Calculated properties

r2SCAN+D3(BJ) predicts that Ga2TeSe (space group P3m1) (ordered P3m1 structure with 0% unlike-atom pairs) has an energy relative to the P-6m2 order with 33% unlike pairs of 0.607 meV/atom.

SG4 gives ZrNbGaC (space group P-3m1) (ordered P3m1 structure with 0% unlike-atom pairs) (remark: doubtful: it includes the strain energy of another functional's geometry) an energy relative to the P-6m2 order with 33% unlike pairs of 17.97 meV/atom.